Compound, Symmetry, System, observed, Method, Remark, Bulk modulus B0 [GPa]
galenobismutite (PbBi2S4), -, -, "bulk modulus = 43.9 GPa (galenobismutite, single crystal, single-crystal X-ray diffraction)", "r2SCANh, Reuss's bound, as under hydrostatic pressure", it relaxed far from the starting structure, 26
pyrite iron disulphide, -, -, "bulk modulus = 147.4 GPa (pyrite, isotropic polycrystalline average)", r2SCAN, -, 155
Ti2CS, P63/mmc, -, bulk modulus = 145 GPa (sound velocities), r2SCAN+D3, -, 196
hcp hafnium metal, P6_3/mmc, based on the r2SCAN crystal structure, bulk modulus = 110 GPa (hexagonal), RPA, -, 113